Relaxed structures from a DFT study of In on Ga's site next to Sc on Ga's site in GaN (P63mc)

They can include metastable forms, forms that only their symmetry keeps from distorting, and reference structures, such as a clean host or a free molecule. Many lattices were held, and may come from another functional. Learned potentials proposed many of the starting structures, and made any amorphous part.

A supercell with the defect (76 Ga, 1 In, 78 N and 1 Sc atoms), relaxed in r2SCAN:
156
Lattice="11.1438 -2.7574 5.1846 -1.592 -8.2721 10.3692 6.3679 -5.5148 -10.3692" pbc="T T T"
N 7.956 -6.443 -8.405
Ga 6.363 -7.352 -7.774
N 9.543 -7.353 -5.823
N 12.698 -7.359 -5.828
N 6.365 -7.349 -5.822
N 4.768 -4.606 -5.797
Ga 6.376 -9.187 -5.193
Ga 9.556 -9.187 -5.184
Ga 4.773 -6.441 -5.173
Ga 7.957 -6.438 -5.176
Ga 11.127 -6.433 -5.182
N 6.382 -9.187 -3.244
N 9.573 -9.167 -3.232
N 12.74 -9.187 -3.235
N 15.918 -9.19 -3.235
N 4.779 -6.446 -3.224
N 7.963 -6.432 -3.226
N 11.147 -6.428 -3.232
N 3.195 -3.708 -3.226
N 6.37 -3.679 -3.231
Ga 7.989 -10.084 -2.595
Ga 11.152 -10.107 -2.594
Ga 14.328 -10.109 -2.595
Ga 4.75 -10.049 -2.625
Ga 6.375 -7.352 -2.59
Ga 12.733 -7.351 -2.592
Ga 15.902 -7.365 -2.556
Ga 9.559 -7.341 -2.588
Ga 4.787 -4.609 -2.592
Ga 7.961 -4.593 -2.594
N 4.775 -9.954 -0.693
N 11.137 -4.605 -0.652
N 6.507 -12.948 -0.633
N 7.963 -10.111 -0.638
N 11.147 -10.108 -0.64
N 14.325 -10.103 -0.644
N 9.553 -7.353 -0.637
N 3.168 -7.319 -0.636
N 6.383 -7.328 -0.64
N 12.734 -7.35 -0.639
N 4.785 -4.601 -0.64
N 7.963 -4.59 -0.642
N 3.204 -1.868 -0.639
Ga 8.013 -11.953 0.016
In 4.768 -11.945 -0.003
Ga 11.164 -11.945 0.005
Ga 14.326 -11.937 -0.007
Ga 6.386 -9.156 -0.002
Ga 9.556 -9.19 0.003
Ga 12.735 -9.186 0
Ga 4.78 -6.433 -0.002
Ga 7.969 -6.423 0.001
Ga 11.142 -6.439 0.002
Ga 14.326 -6.44 0.01
Ga 3.195 -3.694 0
Ga 6.371 -3.678 -0.001
Ga 9.554 -3.679 -0.01
Ga 1.618 -0.963 0.013
N 14.297 -11.913 1.939
N 3.187 -9.192 1.949
N 9.547 -3.689 1.94
N 9.535 -14.703 1.951
N 7.964 -11.949 1.968
N 11.14 -11.944 1.957
N 6.367 -9.195 1.954
N 9.545 -9.2 1.955
N 12.724 -9.185 1.952
N 11.127 -6.46 1.954
N 1.587 -6.434 1.965
N 4.777 -6.437 1.95
N 7.958 -6.439 1.953
N 3.188 -3.681 1.951
N 6.364 -3.679 1.952
N 4.773 -11.949 2.108
Ga 6.384 -12.881 2.623
Ga 9.555 -12.868 2.599
Ga 12.729 -12.863 2.59
Ga 4.776 -10.092 2.63
Ga 7.957 -10.113 2.6
Ga 11.139 -10.109 2.596
Ga 14.314 -10.091 2.596
Ga 3.186 -7.354 2.586
Ga 6.367 -7.356 2.592
Ga 9.541 -7.367 2.596
Ga 12.73 -7.354 2.596
Ga 1.593 -4.589 2.585
Ga 4.775 -4.601 2.591
Ga 7.953 -4.602 2.589
Ga 11.128 -4.63 2.587
Ga 3.18 -1.844 2.596
Ga 6.342 -1.841 2.59
N 14.19 -15.7 4.49
N 12.736 -12.868 4.547
N 1.606 -10.122 4.535
N 11.141 -10.109 4.55
N 3.197 -7.359 4.533
N 6.367 -7.363 4.543
N 9.55 -7.36 4.549
N 12.731 -7.346 4.55
N 1.597 -4.582 4.531
N 4.771 -4.601 4.544
N 7.939 -4.622 4.541
N 11.14 -4.595 4.544
N 6.379 -12.873 4.571
N 9.555 -12.866 4.552
N 4.777 -10.103 4.575
N 7.96 -10.11 4.554
Ga 12.688 -14.713 5.181
Ga 4.777 -11.953 5.183
Ga 7.964 -11.948 5.193
Ga 11.144 -11.945 5.192
Ga 14.311 -11.908 5.181
Ga 3.182 -9.189 5.193
Ga 6.37 -9.192 5.197
Ga 9.552 -9.195 5.194
Ga 12.722 -9.179 5.193
Ga 1.63 -6.413 5.161
Ga 4.783 -6.438 5.183
Ga 7.954 -6.448 5.185
Ga 11.139 -6.434 5.184
Ga 6.36 -3.682 5.182
Ga 9.523 -3.709 5.179
N 12.735 -14.71 7.135
N 7.963 -11.946 7.142
N 11.149 -11.944 7.148
N 3.181 -9.19 7.145
N 6.371 -9.191 7.145
N 1.715 -6.369 7.093
N 4.811 -6.43 7.133
N 7.97 -6.433 7.136
N 11.145 -6.431 7.135
N 9.556 -9.193 7.15
Sc 0.02 -7.363 7.69
Ga 9.552 -12.867 7.771
Ga 12.744 -12.872 7.771
Ga 1.606 -10.15 7.779
Ga 4.777 -10.114 7.774
Ga 7.96 -10.111 7.778
Ga 11.144 -10.11 7.801
Ga 6.385 -7.353 7.778
Ga 3.23 -7.345 7.777
Ga 9.557 -7.348 7.774
N 4.775 -10.115 9.725
N 7.952 -10.111 9.727
N 3.224 -7.356 9.731
N 6.38 -7.351 9.727
N 9.554 -7.339 9.725
N 11.145 -10.109 9.778
Ga 11.147 -11.989 10.347
Ga 3.188 -9.195 10.367
Ga 6.357 -9.188 10.36
Ga 9.522 -9.171 10.363
N 11.146 -12.086 12.279
N 6.318 -9.181 12.306
N 9.437 -9.125 12.311
Ga 7.89 -10.116 12.927
